First-principles data

AsB2P [Pmc21]; GFN1-xTB (tight binding); E_mix (ref. BP and BAs, both P63mc) 10.77 meV per atom